Calculated properties

transition-state theory on r2SCAN+rVV10 run on Si(111) with one H atom bonded to every first-layer Si atom, reaction Si-H* + HfCl4 → Si-HfCl3* + HCl (ligand exchange on a hydrogen-ended surface), surface cell area 1.15 nm² (remark: not checked against measurements) finished: log10 of the surface reaction rate constant in s⁻¹, starting from the adsorbed state, at 300 °C = -5.0, log10 of the surface reaction rate constant in s⁻¹, starting from the adsorbed state, at 400 °C = -2.3
transition-state theory on r2SCAN+rVV10 run on Si0.5Ge0.5(100) (2×1) reconstruction with one H on each atom of the dimers, etch step (*Ge)(*GeH)(*Si)SiH + H2O(g) + H2O(g) → (*Ge)(*GeH)(*Si)Si(OH) + H2(g) + H2O(g) (H2O replacing H, with a second H2O as the proton's relay), site with one Si atom initially bonded to one H (1.49 Å), one Si (2.36 Å) and two Ge (2.40, 2.45 Å), 1.22 nm² surface cell (remark: this method missed its lab check on barriers; one random arrangement of the alloy) finished: log10 of the surface reaction rate constant in s⁻¹ at 25 °C, from the adsorbed state = -6.2, log10 of the surface reaction rate constant in s⁻¹ at 250 °C, from the adsorbed state = 0.7, log10 of the surface reaction rate constant in s⁻¹ at 600 °C, from the adsorbed state = 4.3
transition-state theory on HSE06-D3(BJ)//r2SCAN+rVV10 with a ωB97M-V cluster correction run on OH-terminated SiO2(101) (α-cristobalite, single silanols, 4.9 OH nm⁻²), etch step (*NH)(*O)2SiF + HF(g) + HF(g) → (*NH)(*O)SiF2 + *OH + HF(g) (HF breaking the Si-O back bond, with a second HF as the proton's relay; NH in place of one of the site's O neighbours), 1.63 nm² supercell (remark: r2SCAN+rVV10 missed its lab check on barriers; a higher saddle may lie on the way) finished: log10 k (k in s⁻¹, reaction from the adsorbed state, 25 °C) = -14.7, log10 k (k in s⁻¹, reaction from the adsorbed state, 250 °C) = -3.5, log10 k (k in s⁻¹, reaction from the adsorbed state, 600 °C) = 2.4
transition-state theory on HSE06-D3(BJ)//r2SCAN+rVV10 run on monoclinic HfO2(-111) ALD starting surface with 2.3 terminal hydroxyls and 2.3 bridging hydroxyls (OH) per nm², reaction O-H* + Hf(OtBu)4 → O-Hf(OtBu)3* + tBuOH (first ligand exchange), surface cell area 1.31 nm² (remark: r2SCAN+rVV10 missed its lab check on barriers; a higher saddle may lie on the way; crowded by its periodic images; the products lie above the transition state) finished: log10 of the surface reaction rate constant in s⁻¹, starting from the adsorbed state, at 100 °C = -0.7, log10 of the surface reaction rate constant in s⁻¹, starting from the adsorbed state, at 200 °C = 2.2, log10 of the surface reaction rate constant in s⁻¹, starting from the adsorbed state, at 300 °C = 4.1, log10 of the surface reaction rate constant in s⁻¹, starting from the adsorbed state, at 400 °C = 5.4
transition-state theory on RPBE//r2SCAN+rVV10 run on bare α-Al2O3(0001), reaction H2S → SH* + H* (dissociative adsorption), 1.37 nm² cell (remark: r2SCAN+rVV10 missed its lab check on barriers) finished: log10 of the surface reaction rate constant in s⁻¹, starting from the adsorbed state, at 100 °C = 11.5, log10 of the surface reaction rate constant in s⁻¹, starting from the adsorbed state, at 200 °C = 11.6, log10 of the surface reaction rate constant in s⁻¹, starting from the adsorbed state, at 300 °C = 11.7, log10 of the surface reaction rate constant in s⁻¹, starting from the adsorbed state, at 400 °C = 11.7
transition-state theory on HSE06-D3(BJ)//r2SCAN+rVV10 run on biaxially strained H-covered Ge(001)-(2×1), ε = −1.5%, reaction H* + H* → H2(g) (recombinative desorption) with one atom from each of two neighbouring top atoms that aren't dimerised (GeH-H and GeH-H), surface cell area 2.48 nm² (remark: r2SCAN+rVV10 missed its lab check on barriers; a lower path may exist) finished: base-10 logarithm of the barrier-crossing rate constant in s⁻¹ at 300 °C = -3.0, base-10 logarithm of the barrier-crossing rate constant in s⁻¹ at 400 °C = -0.2, base-10 logarithm of the barrier-crossing rate constant in s⁻¹ at 500 °C = 1.9